Computed values

When Ti on Sb's site in BiSbTe3 in P2/m (an ordered alloy) is calculated with r2SCAN+rVV10, the shortest Ti–Te separation, defect charge +1 is 2.81 Å, the Ti off-site displacement, q = +1 is 0.17 Å, the shortest Ti–Te separation, defect charge 0 is 2.86 Å and the Ti off-site displacement, q = 0 is 0.17 Å.